compound; case; functional; remark; activation energy from the adsorbed state [eV]
bare Mo(110); "reaction Mo(C6H6)2 → C12H11Mo* + H* (by C-H scission) at a full inhibitor layer of acetic acid (bound by AcOH → C2H3O* + O* + ½ H2; 3.9 per nm²), 1.54 nm² cell"; rev-vdW-DF2//r2SCAN+rVV10; "not checked against measurements; the top may be a constrained point on the way into the layer"; 2.63